First-principles data

CInZr$_3$ (Cmcm), Sn$_{\mathrm{In}}$ defect, sublattice concentration 1/6 / DFT (r2SCAN) / lattice parameter a 3.436 angstrom / length of lattice vector b 11.99 angstrom / c 9.289 angstrom / average bond length at the dopant site (8 nearest neighbors) 3.040 angstrom / volume change per atom -0.190 %
La$_6$PdPt$_2$Ru (R3), H$_{\mathrm{i}}$ (q = 0) defect, 30-atom cell, μ$_i$ = μ$_i$(pure element) / optB88-vdW (remark: doubtful: it includes the strain energy of another functional's geometry) / formation energy -0.5 eV